Simulation summary

Within MACE-MPA-0 (machine-learned potential), TaCr5N6 (P-6m2) (+3% biaxial strain in the (0001) plane) is found to have a strain energy Es of 21.55 meV atom⁻¹ and a mean in-plane stress σ∥ (positive = tensile) of 12.96 GPa. Within PET-OMAD-S (machine-learned potential), bcc molybdenum (+0.8% biaxial strain parallel to (001)) is found to have a strain energy Es of 2.774 meV atom⁻¹ and a mean in-plane stress σ∥ (positive = tensile) of 3.577 GPa. Within SevenNet-l3i5+D3(BJ) (machine-learned potential), Pb3Zr2TiO9 (Amm2) (-1.5% biaxial strain in the (001) plane) is found to have a strain energy Es of 5.039 meV atom⁻¹ and a mean in-plane stress σ∥ (positive = tensile) of -3.847 GPa. AgCu3Ni2Sn2 (Amm2, #38) (+3% (010) biaxial strain, out-of-plane dimension fixed) was studied in PET-MAD-S 1.6 (machine-learned potential), where its strain energy Es equals 19.73 meV atom⁻¹ and its mean in-plane stress σ∥ (positive = tensile) equals 6.880 GPa. CaTaFe4 (F-43m) (+3% biaxial strain in the (001) plane) was studied in MACE-MPA-0 (machine-learned potential), where its strain energy Es equals 11.56 meV atom⁻¹ and its mean in-plane stress σ∥ (positive = tensile) equals 4.020 GPa. TiMoS4 (P-6m2, #187) (uniaxial ε_[1-100] = -1.5%, ε⊥ = 0) was studied in rev-vdW-DF2, where its strain energy Es equals 2.591 meV atom⁻¹ and its longitudinal stress in uniaxial tension (+) or compression (−) equals -2.812 GPa. Within CHGNet 0.3.0+D3(BJ) (machine-learned potential), a freestanding sheet of Mo3Se5S (+0.75% equibiaxial in-plane strain) is found to have a strain energy Es of 1.399 meV atom⁻¹ and an average in-plane stress (tensile positive) of 1.000 N/m. Li2GaAlO4 (Pc, #7) (+3% (001) biaxial strain, out-of-plane dimension fixed) was studied in MACE-MPA-0+D3(BJ) (machine-learned potential), where its strain energy Es equals 12.17 meV atom⁻¹ and its mean in-plane stress σ∥ (positive = tensile) equals 5.755 GPa. Within GFN1-xTB (tight binding), HfTi4C2N3 (Imm2, #44) (+2% biaxial strain parallel to (001)) is found to have a strain energy Es of 10.65 meV atom⁻¹ and a mean in-plane stress σ∥ (positive = tensile) of 8.093 GPa. B5N2P3 (Imm2, #44) (+1% biaxial strain parallel to (010)) was studied in PET-OMAD-S (machine-learned potential), where its strain energy Es equals 3.176 meV atom⁻¹ and its mean in-plane stress σ∥ (positive = tensile) equals 5.269 GPa. Sc2InGaSe6 (R3, #146) (+2% biaxial strain parallel to (0001)) was studied in DFT-PBEsol, where its strain energy Es equals 6.049 meV atom⁻¹ and its mean in-plane stress σ∥ (positive = tensile) equals 2.093 GPa. alpha-cristobalite silicon(IV) oxide (P4_12_12, #92) (uniaxial ε_[001] = -1.5%, ε⊥ = 0) was studied in SevenNet-0 (machine-learned potential), where its strain energy Es equals 0.448 meV atom⁻¹ and its longitudinal stress in uniaxial tension (+) or compression (−) equals -0.631 GPa. Within PBE+D3(BJ), Ga8Se5S3 (Cm, #8) (-3.6% biaxial strain parallel to (100)) is found to have a strain energy Es of 25.34 meV atom⁻¹ and a mean in-plane stress σ∥ (positive = tensile) of -4.930 GPa. Within PBE+D3(BJ), GaB2P3 (Cmc2_1, #36) (+1.2% biaxial strain parallel to (100)) is found to have a strain energy Es of 4.240 meV atom⁻¹ and a mean in-plane stress σ∥ (positive = tensile) of 3.845 GPa. A freestanding sheet of GST-124 (GeSb2Te4) (+1.5% equibiaxial in-plane strain) was studied in MS2, where its strain energy Es equals 3.148 meV atom⁻¹ and its average in-plane stress (tensile positive) equals 1.683 N/m. Within DFT-PBEsol, Bi2Al4O9 (Pbam) (-1% biaxial strain in the (001) plane) is found to have a strain energy Es of 2.015 meV atom⁻¹ and a mean in-plane stress σ∥ (positive = tensile) of -2.434 GPa. skutterudite CoAs3 (Im-3) (+1.5% shear strain between [001] and [110]) was studied in MACE-MPA-0 (machine-learned potential), where its strain energy Es equals 0.797 meV atom⁻¹ and its shear stress σs equals 0.959 GPa. A freestanding sheet of moly disulfide (MoS2) (+1% equibiaxial in-plane strain) was studied in DFT-PBEsol, where its strain energy Es equals 2.691 meV atom⁻¹ and its average in-plane stress (tensile positive) equals 1.669 N/m. Ba2ZrTiO6 (P4/mmm, #123) (-2.25% (001) biaxial strain, out-of-plane dimension fixed) was studied in MACE-MPA-0 (machine-learned potential), where its strain energy Es equals 18.32 meV atom⁻¹ and its mean in-plane stress σ∥ (positive = tensile) equals -9.778 GPa. Al2Cu (P-3m1) (+1.5% uniaxial strain along [1-100], other dimensions held) was studied in EAM (force field) (remark: doubtful: it relaxed to a cell whose proportions differ from the given one's by over 8%), where its strain energy Es equals 1.905 meV atom⁻¹ and its longitudinal stress in uniaxial tension (+) or compression (−) equals 2.821 GPa. Within PBE+D3(BJ), Sn3SSe5 (P3m1, #156) (+2% (0001) biaxial strain, out-of-plane dimension fixed) is found to have a strain energy Es of 7.910 meV atom⁻¹ and a mean in-plane stress σ∥ (positive = tensile) of 2.455 GPa. Within PET-OMAD-S (machine-learned potential), HfZrC2 (R-3m) (+1.6% biaxial strain in the (11-20) plane) is found to have a strain energy Es of 8.913 meV atom⁻¹ and a mean in-plane stress σ∥ (positive = tensile) of 7.338 GPa. Cs2Pb2Cl3Br3 (P-4m2, #115) (+2% biaxial strain parallel to (001)) was studied in PET-MAD-S 1.6 (machine-learned potential), where its strain energy Es equals 5.182 meV atom⁻¹ and its mean in-plane stress σ∥ (positive = tensile) equals 0.979 GPa. Within DFT (LDA), InGaSe2 (R3m, #160) (-1% biaxial strain parallel to (0001)) is found to have a strain energy Es of 1.615 meV atom⁻¹ and a mean in-plane stress σ∥ (positive = tensile) of -1.032 GPa.